Calculated properties

compound, space group, experimental value, functional, result
Mg2Rh4Ga3, C2/m, -, DFT (r2SCAN), average Mg Bader charge 1.60 e; average Rh Bader charge -1.06 e; average Ga Bader charge 0.34 e
Bi3Te2S, P-3m1, "density 8.03 g/cm³ (sulphotsumoite, from X-ray cell)", r²SCAN+rVV10, modulus of rigidity 18.6 GPa; modulus of elasticity in tension 47.1 GPa; negative ratio of transverse to axial strain 0.27; ρ 7.83 g/cm3; modulus of hydrostatic compression 30.3 GPa; universal anisotropic index 2.3